Simulation summary

We ran hybrid DFT (HSE06) on Li2CoP4O12 (P2/c) (element: Li) and found that its average binding energy per Li atom is 5.14 eV, its average voltage for full Li extraction is 5.14 V, its Li-induced volumetric strain with respect to the empty framework is 4.1 %, its energy above the convex hull of competing phases for the host emptied of all lithium is 88 meV atom⁻¹ and its computed band gap after complete Li removal is 3.07 eV.